First-principles data

SnSi2Ge3 (Cc, no. 9); PBE+SOC (remark: doubtful: it includes the strain energy of another functional's geometry); ΔEf: 0.07 eV per atom
Sn2Si3CGe4 (Imm2, no. 44), +2% equibiaxial strain in (001), other strain components zero; DFT-r2SCAN; mean nearest-neighbour distance: 2.394 angstrom; shortest bond length from C to its first coordination sphere: 2.166 angstrom; longest center-to-vertex distance in the C coordination polyhedron: 2.341 angstrom
NbWSe2Te2 (P3m1, no. 156), (0001) biaxial strain, ε = -1.5%; r2SCAN+rVV10; calculated bandgap energy: 0.00 eV
Ta5W2C7 (R-3m, no. 166), (0001) biaxial strain, ε = +0.75%; DFT-r2SCAN; out-of-plane strain normal to (0001): -0.582 %
perovskite-type YRh3B, (110) biaxial strain, ε = +3%; DFT-PBE; electronic density of states near the Fermi level (within about 0.2 eV): 0.760 states/eV per atom; strain energy: 24.41 meV per atom; average in-plane stress (tensile positive): 8.381 GPa
Cu2InAlS4 (P-3m1); DFT-HSE06; calculated minimum direct energy gap: 2.357 eV
Mn4GaAlP4 (C2/m); DFT-PBEsol; net magnetization: 0.17 μ_B/atom
PbNi2O3 (Cmmm), at 6 GPa; DFT-PBEsol; net magnetization: 0.09 μ_B/atom
Fe3IrPt3Ni5 (Pmmm, no. 47); MACE-MPA-0 (machine-learned potential); arithmetic mean of the Voigt and Reuss shear moduli: 95.29 GPa; VRH-averaged elastic modulus E: 250.0 GPa; Voigt-Reuss-Hill Poisson ratio ν_VRH: 0.312; longitudinal sound velocity vl (polycrystalline): 5.124 km s⁻¹; vt (polycrystal): 2.680 km s⁻¹; Debye temperature (elastic): 380.4 K
Nb2MoSi6 (C222, no. 21), (001) biaxial strain, ε = -0.75%; DFT-r2SCAN; a: 4.680 angstrom; b-axis length: 8.192 angstrom; lattice parameter c: 6.556 angstrom; D_calc: 5.949 g cm⁻³; mean nearest-neighbour distance: 2.552 angstrom; shortest bond length from Nb to its first coordination sphere: 2.590 angstrom
GeSb2Te4 (R3m, no. 160); DFT (LDA); volume: 29.8 A^3/atom
SnS2, atomically thin sheet; PBEsol+D3; calculated bandgap energy: 1.53 eV
NbW2 (Fmmm, no. 69); DFT-PBEsol; electronic density of states near the Fermi level (within about 0.2 eV): 0.443 states/eV per atom; mean carrier speed at the Fermi energy: 8.313 10⁵ m/s
HgMgS2 (P3m1), +2% uniaxial strain along [0001], other dimensions held; PBE0@PBE; calculated bandgap energy: 2.30 eV
Nb4TaVC2N4 (Cm), +2% uniaxial strain along [100]; DFT-PBEsol; electronic density of states near the Fermi level (within about 0.4 eV): 0.479 states/eV per atom; strain energy: 5.654 meV per atom; σ (uniaxial, tension positive): 8.660 GPa
AuCu2Sn (F-43m); SevenNet-l3i5 (machine-learned potential) (remark: without LO-TO splitting); highest phonon wavenumber at q = 0 (without LO–TO splitting): 125 1/cm
NaLi2F3 (Immm, no. 71), at 3 GPa; DFT-PBEsol; lowest q = 0 optical phonon frequency ν_opt (minus sign if imaginary): 33.32 1/cm; orientationally averaged electronic relative permittivity εr,∞: 2.020
AlSc2N3 (Immm), +0.5% uniaxial strain along [001]; DFT-PBE; calculated bandgap energy: 0.49 eV
Ge3Si3N8 (C2, no. 5), +0.5% axial strain in the [100] direction; DFT-PBE; a: 9.478 angstrom; b-axis length: 6.667 angstrom; lattice parameter c: 6.637 angstrom; D_calc: 4.603 g cm⁻³; mean nearest-neighbour distance: 1.774 angstrom; shortest bond length from Ge to its first coordination sphere: 1.848 angstrom
Ti3In2Ga3 (P-6m2), on the lattice of Sc3In2Ga3; DFT (LDA); mean nearest-neighbour distance: 2.840 angstrom; average nearest-neighbor distance at the 12-coordinate Ti site: 3.018 angstrom
SrEuAl8 (Cmmm, no. 65), (001) biaxial strain, ε = -1.5%; PET-OMat-S (machine-learned potential); volume: 21.4 A^3/atom
GeSi2O6 (C222), -1.5% biaxial strain in the (001) plane; DFT-PBE; a: 5.090 angstrom; b-axis length: 8.968 angstrom; lattice parameter c: 5.803 angstrom; D_calc: 2.819 g cm⁻³; mean nearest-neighbour distance: 1.634 angstrom; shortest bond length from O to its first coordination sphere: 1.617 angstrom
InAlSb2 (P-4m2, no. 115), at 8 GPa; DFT-PBE; volume: 29.1 A^3/atom
Al2SeS, atomically thin sheet; PBE0@PBE (remark: doubtful); valence band maximum below the vacuum level: 6.94 eV